First-principles data

With LAK on r2SCAN geometries, we obtain for an O vacancy holding one H (charge 0; as H on metal; the missing O was bonded to 2 In and 2 Zn; nearest metals Zn at 1.7 Å, Zn at 1.8 Å, Ga at 2.7 Å, In at 2.7 Å and Ga at 3.3 Å) in amorphous InGaZnO4 (cooled at 270 K/ps) (remark: not checked against measurements; a learned potential made the glass; it may ionize in a larger cell; this form is never the stable one in HSE06) a root-mean-square width of the entire electron spin resonance spectrum arising from indium, gallium and hydrogen hyperfine interactions of 722.2 mT, an overall ESR hyperfine broadening from In, Ga and H nuclei (standard deviation σ, single dominant nucleus excluded) of 14.9 mT and an unpaired-spin participation ratio relative to the cell size (about 170 atoms) of 0.032.